DFT results

formula & symmetry & system & expt. & method & remark & ρ(300 K) [μΩ cm] \\
\hline
PtBa & R-3m, rhombohedral & - & - & PBEsol & doubtful & 49.2 \\
iridium & - & ε_[111] = -1.5%, uniaxial & unstrained Ir (cubic, Fm-3m): resistivity 4.7 μΩ cm (273 K) & r2SCAN & - & 4.5 \\
CuMoTiZr & F-43m, cubic & - & - & r2SCAN & - & 21.6 \\
CsCu4S3 & P4/mmm & - & - & r2SCAN & doubtful & 103.3 \\